Simulation summary

Within r2SCAN, Sn substituting for Si (next to 1 Co and 3 Ni) in CoNi3Si8 (space group Pmmm) (1 in 16) is found to have an electronic DOS in a window of about ±0.4 eV centered on the Fermi energy of 0.192 states/eV per atom.

A zinc-for-cobalt substitution in orthorhombic cobalt ditelluride (space group Pnnm) (1 in 8) was studied in PBE, where its electronic DOS in a window of about ±0.4 eV centered on the Fermi energy equals 0.693 states/eV per atom and its largest local spin magnetic moment μ_spin equals 0.002 μ_B.

Within SCAN, GaTa4Se8 (space group F-43m) (remark: doubtful) is found to have an electronic DOS in a window of about ±0.4 eV centered on the Fermi energy of 0.387 states/eV per atom.

A cobalt-for-copper substitution (8-fold site) in BaCu3Ga4 (space group P4/mmm) (8.33% Co) was studied in vdW-DF-cx, where its electronic DOS in a window of about ±0.4 eV centered on the Fermi energy equals 0.457 states/eV per atom.

A boron-for-carbon substitution in CGeSi2 (space group P-4m2) (12.5% B) was studied in r2SCAN, where its electronic DOS in a window of about ±0.4 eV centered on the Fermi energy equals 0.168 states/eV per atom.

Within r2SCAN, Zr substituting for Ti (site 3 of 3) in Ti3Ta3Al2C4 (space group P3m1) (1 in 12) is found to have an electronic DOS in a window of about ±0.4 eV centered on the Fermi energy of 0.328 states/eV per atom.

Measurements on Al (Fm-3m) find a shear modulus of 27.2 GPa (A1 (fcc), polycrystal), a Young's modulus of 70 GPa (bulk), a C11 of 105.6 GPa (single crystal, 298 K), a C12 of 62 GPa (fcc) and a C44 of 28 GPa (single crystal, 300 K). Within r2SCAN, aluminium is found to have an electronic DOS in a window of about ±0.4 eV centered on the Fermi energy of 0.375 states/eV per atom, a G_VRH of 39.14 GPa, an aggregate Young's modulus Y (VRH) of 102.8 GPa, an elastic stiffness coefficient c11 of 134.6 GPa, an elastic stiffness coefficient c12 of 70.52 GPa and an elastic stiffness coefficient c44 of 44.75 GPa.

Co2FeNi (space group P4/mmm) was studied in PW91, where its electronic DOS in a window of about ±0.4 eV centered on the Fermi energy equals 0.964 states/eV per atom, its electron spin polarization in an energy window around EF equals -51.25 % and its largest local spin magnetic moment μ_spin equals 2.691 μ_B.

Within vdW-DF2, MoS3SeTa (space group P3m1) is found to have an electronic DOS in a window of about ±0.4 eV centered on the Fermi energy of 0.361 states/eV per atom.

A neutral vacancy on the molybdenum sublattice in MoRu (space group P-6m2) (36-atom cell) was studied in PBE, where its electronic DOS in a window of about ±0.4 eV centered on the Fermi energy equals 1.022 states/eV per atom.

Substitutional tin in rhombohedral elemental antimony (1 in 32) was studied in r²SCAN+rVV10 (remark: doubtful), where its electronic DOS in a window of about ±0.4 eV centered on the Fermi energy equals 0.156 states/eV per atom.

BiVC2 (space group P3m1) was studied in r²SCAN+rVV10, where its electronic DOS in a window of about ±0.4 eV centered on the Fermi energy equals 0.452 states/eV per atom.

Within PBEsol, a carbon-for-nitrogen substitution (next to 5 Hf and 1 Zr) in ordered Hf0.5Zr0.5N (space group P4/nmm) (1 in 16) is found to have an electronic DOS in a window of about ±0.4 eV centered on the Fermi energy of 0.296 states/eV per atom.

Within r2SCAN, a tungsten-for-zirconium substitution (site 1 of 2) in C5MoZr4 (space group R-3m) (1 in 12) is found to have an electronic DOS in a window of about ±0.4 eV centered on the Fermi energy of 0.254 states/eV per atom.

A bromine-for-sulfur substitution in MoS2Te2Ti (space group P-6m2) (1 in 8) was studied in LDA (remark: doubtful), where its electronic DOS in a window of about ±0.4 eV centered on the Fermi energy equals 0.722 states/eV per atom.

A ruthenium-for-gallium substitution in CsCl-type CoGa (1 in 16) was studied in r²SCAN+rVV10, where its electronic DOS in a window of about ±0.4 eV centered on the Fermi energy equals 0.481 states/eV per atom, its electron spin polarization in an energy window around EF equals 4.58 %, its M_tot per cell equals 12.6 μ_B and its largest local spin magnetic moment μ_spin equals 1.666 μ_B.

Within rev-vdW-DF2, Ta substituting for Ti in TiCrC2 (space group R-3m) (1 in 7) is found to have an electronic DOS in a window of about ±0.4 eV centered on the Fermi energy of 0.557 states/eV per atom.

Within SCAN, a neutral vacancy on the aluminum sublattice (next to 1 N) in AlAsGaN (space group P3m1) (32-atom cell) is found to have an electronic DOS in a window of about ±0.4 eV centered on the Fermi energy of 0.121 states/eV per atom.

A neutral iron-on-palladium antisite in L12 FePd3 (32-atom cell) was studied in AM05, where its electronic DOS in a window of about ±0.4 eV centered on the Fermi energy equals 0.939 states/eV per atom, its electron spin polarization in an energy window around EF equals -48.62 %, its M_tot per cell equals 35.95 μ_B and its largest local spin magnetic moment μ_spin equals 3.206 μ_B.

Within PBE+D2, a neutral native nitrogen interstitial in δ′-niobium(III) nitride (36-atom cell) is found to have an electronic DOS in a window of about ±0.4 eV centered on the Fermi energy of 0.204 states/eV per atom.

An arsenic-for-silicon substitution (next to 5 Ge and 5 W) in GeSiW (space group Cm) (1 in 12) was studied in PBEsol, where its electronic DOS in a window of about ±0.4 eV centered on the Fermi energy equals 0.216 states/eV per atom.

A boron-for-carbon substitution in rocksalt vanadium(IV) carbide (1 in 16) was studied in r2SCAN, where its electronic DOS in a window of about ±0.4 eV centered on the Fermi energy equals 0.535 states/eV per atom.

A gallium-for-cadmium substitution in AuCdLi2 (space group Fm-3m) (1 in 8) was studied in PBEsol, where its electronic DOS in a window of about ±0.4 eV centered on the Fermi energy equals 0.292 states/eV per atom.

NbTi3C4 (space group R-3m) was studied in SCAN, where its electronic DOS in a window of about ±0.4 eV centered on the Fermi energy equals 0.227 states/eV per atom.